ordered Ta0.5Nb0.5N (space group No. 174), C-on-N substitution (next to 2 Nb and 3 Ta), site fraction 1/18
functional: PBEsol
cell length a: 5.191 Å
c: 5.788 Å
average bond length at the dopant site (5 nearest neighbors): 2.136 Å
ΔV_atom/V_atom: 0.262 %

Ga (space group No. 64), substitutional Pb atom, 25% Pb-doped, under +2.4% (100) epitaxial strain
functional: PBE
cell length a: 5.318 Å
b lattice parameter: 7.944 Å
c: 4.685 Å
average bond length at the dopant site (7 nearest neighbors): 2.995 Å
ΔV_atom/V_atom: 18.03 %